Computed values

MACE-MPA-0 (machine-learned potential) run on cubic perovskite SrVO3, +4.5% shear strain between [110] and [001] finished: E(ε) − E(0) = 6.579 meV atom⁻¹, τ_shear = 3.875 GPa
PBEsol+D3 run on Al2NP (No. 160), +1.6% biaxial strain in the (10-10) plane, other dimensions held finished: E(ε) − E(0) = 6.759 meV atom⁻¹, avg. in-plane stress (+ = tension) = 4.306 GPa
PET-OMat-S (machine-learned potential) run on In3Al2Sb2As3 (Imm2), +1% biaxial strain in the (010) plane finished: E(ε) − E(0) = 1.616 meV atom⁻¹, avg. in-plane stress (+ = tension) = 0.902 GPa
DFT (PBEsol) run on CrMnPt6 (P4/mmm), +1% biaxial strain in the (110) plane (remark: doubtful) finished: E(ε) − E(0) = 3.824 meV atom⁻¹
MACE-MPA-0 (machine-learned potential) run on NiCu9 (Cm), -1% uniaxial strain along [001] finished: E(ε) − E(0) = 0.427 meV atom⁻¹, uniaxial stress (tension positive) = -1.133 GPa
CHGNet 0.3.0 (machine-learned potential) run on UIr (No. 14), +4.5% uniaxial strain along [010] finished: E(ε) − E(0) = 3.620 meV atom⁻¹, uniaxial stress (tension positive) = 1.264 GPa
CHGNet 0.3.0 (machine-learned potential) run on CaCu6As2 (P4/mmm), +3.38% shear strain between [110] and [001] (remark: doubtful: it relaxed to a cell whose proportions differ from the given one's by over 8%) finished: E(ε) − E(0) = 1.691 meV atom⁻¹, τ_shear = 1.014 GPa
MACE-MPA-0 (machine-learned potential) run on ZrSnSSe3, sheet, -1% uniaxial strain in its plane, at right angles to a shortest lattice vector finished: E(ε) − E(0) = 0.615 meV atom⁻¹, uniaxial stress as force per unit width (positive for tension) = -0.466 N/m
DFT (PBEsol) run on CaPdBN (No. 129), +3% biaxial strain in the (110) plane (remark: doubtful) finished: E(ε) − E(0) = 20.95 meV atom⁻¹
DFT (PBEsol) run on Pd6CoAl2 (No. 69), +2% biaxial strain in the (001) plane, other dimensions held (remark: doubtful) finished: E(ε) − E(0) = 12.80 meV atom⁻¹
DFT (r2SCAN) run on rutile GeO2 (P42/mnm), -0.5% uniaxial strain along [100] finished: E(ε) − E(0) = 0.220 meV atom⁻¹, uniaxial stress (tension positive) = -1.125 GPa
PET-OMAD-S (machine-learned potential) run on Ca6MoWO12 (No. 148), +3% uniaxial strain along [11-20], other dimensions held finished: E(ε) − E(0) = 7.087 meV atom⁻¹, uniaxial stress (tension positive) = 5.445 GPa
PET-OMAD-S (machine-learned potential) run on Sr2SnO4 (No. 138), +3.6% biaxial strain in the (001) plane, other dimensions held finished: E(ε) − E(0) = 25.90 meV atom⁻¹, avg. in-plane stress (+ = tension) = 7.147 GPa
MACE-MPA-0 (machine-learned potential) run on BaTi2AlO6 (No. 8), -2% uniaxial strain along [001] finished: E(ε) − E(0) = 3.918 meV atom⁻¹, uniaxial stress (tension positive) = -5.544 GPa
DFT (r2SCAN) run on Na2ThSb2 (No. 164), +0.75% shear strain between [1-100] and [11-20] finished: E(ε) − E(0) = 0.137 meV atom⁻¹, τ_shear = 0.185 GPa
SevenNet-0 (machine-learned potential) run on Cu2Al5 (No. 139), -2.25% biaxial strain in the (100) plane finished: E(ε) − E(0) = 3.398 meV atom⁻¹, avg. in-plane stress (+ = tension) = -1.622 GPa